magnesium cadmium mercury telluride MgCd2Hg3Te6 (No. 156), neutral cadmium monovacancy (site 2 of 2), 36-atom cell, μ_i = μ_i(pure element) / r2SCAN / formation energy 2.7 eV
Sr2MgB2S6 (No. 12), neutral strontium monovacancy, 33-atom cell, μ_i = μ_i(pure element) / r2SCAN (remark: doubtful: it includes the strain energy of another functional's geometry) / formation energy 6.1 eV
aluminum nitride AlN (No. 139), neutral oxygen interstitial defect, biaxially strained by -2% in the (001) plane, supercell of 32 atoms, nitrogen-rich / MACE-MPA-0 (machine-learned potential) / formation energy 4.2 eV
4H-Ge (No. 194), neutral germanium vacancy (site 2 of 2), 32-atom cell, μ_i = μ_i(pure element) / MS2 (remark: doubtful: it includes the strain energy of another functional's geometry) / formation energy 2.8 eV
Si6C5Ge (No. 157), neutral carbon monovacancy (site 2 of 2), 36-atom cell, μ_i = μ_i(pure element) / PBEsol (remark: doubtful: it includes the strain energy of another functional's geometry) / formation energy 2.7 eV
Ga2Al4PAs5 (No. 156), neutral antisite gallium on the arsenic sublattice (site 4 of 5), 36-atom cell, μ_i = μ_i(pure element) / PBEsol (remark: doubtful) / formation energy 2.9 eV
Nb2CSn MAX phase, neutral carbon self-interstitial, 32-atom cell, μ_i = μ_i(pure element) / PBEsol / formation energy 2.9 eV
magnesium gallium aluminum oxide Mg2GaAl3O8 (No. 166), neutral antisite aluminum on the magnesium sublattice, 28-atom cell, μ_i = μ_i(pure element) / SevenNet-0 (machine-learned potential) / formation energy 1.4 eV
magnesium lithium nitride MgLiN (No. 44), neutral fluorine interstitial defect, 24-atom supercell at -2.4% equibiaxial strain parallel to (110), pure elements as reservoirs / PBE / formation energy -1.5 eV
CuP2 (P21/c), neutral P vacancy (5-fold site), 24-atom cell, P-rich / PBEsol (remark: doubtful: it includes the strain energy of another functional's geometry) / formation energy 2.4 eV
NiS (P42/mmc), neutral Ni-on-S antisite, 32-atom cell, S-rich / PBEsol (remark: doubtful: it includes the strain energy of another functional's geometry) / formation energy 4.4 eV
indium gallium aluminum arsenide In2GaAl2As5 (No. 8), neutral antisite aluminum on the arsenic sublattice (next to 4 In), 30-atom cell, μ_i = μ_i(pure element) / optB88-vdW (remark: doubtful: it includes the strain energy of another functional's geometry) / formation energy 1.9 eV
nickel cobalt sulfide NiCo2S4 (No. 141), neutral antisite nickel on the sulfur sublattice, 28-atom cell, μ_i = μ_i(pure element) / PBEsol / formation energy 3.3 eV
GeSb2Te4 (No. 160), neutral tellurium monovacancy (next to 3 Sb), 28-atom cell, μ_i = μ_i(pure element) / PET-MAD-S 1.6 (machine-learned potential) (remark: doubtful: it includes the strain energy of another functional's geometry) / formation energy 1.3 eV
Ge5Si (No. 146), neutral germanium monovacancy (site 5 of 6), Si-rich case, periodic cell with 24 atoms / PET-OMat-S (machine-learned potential) / formation energy 2.5 eV
WSSe (No. 187), neutral tungsten monovacancy (next to 6 S), 24-atom cell, μ_i = μ_i(pure element) / rev-vdW-DF2 / formation energy 6.1 eV
CsOs2O6 (I41/amd), neutral Os interstitial, 36-atom cell, from the pure elements / revTPSS (remark: doubtful: it includes the strain energy of another functional's geometry) / formation energy 3.7 eV
tetragonal CsHF2, neutral copper interstitial defect, 32-atom cell, μ_i = μ_i(pure element) / MACE-MPA-0 (machine-learned potential) / formation energy 2.6 eV
lutetium cadmium sulfide Lu2CdS4 (No. 141), neutral sulfur monovacancy, 28-atom cell, μ_i = μ_i(pure element) / PBEsol / formation energy 3.5 eV
SiO2 (No. 5), neutral silicon monovacancy (site 1 of 3), Si-rich case, periodic cell with 24 atoms / PBE (remark: doubtful: it includes the strain energy of another functional's geometry) / formation energy 15.0 eV
HfSSe (No. 156), neutral sulfur self-interstitial, 27-atom cell, μ_i = μ_i(pure element) / MACE-MPA-0 (machine-learned potential) (remark: doubtful: it includes the strain energy of another functional's geometry) / formation energy 2.0 eV
wurtzite MgTe, neutral oxygen interstitial defect, Te-rich case, periodic cell with 36 atoms / PBEsol / formation energy -1.5 eV
Al3GaO6 (R-3), neutral O vacancy, 40-atom cell, from the pure elements / PBE / formation energy 5.6 eV
Ge5SiN8 (No. 82), neutral germanium monovacancy (site 1 of 2), 28-atom cell, μ_i = μ_i(pure element) / PET-OMat-S (machine-learned potential) / formation energy 7.6 eV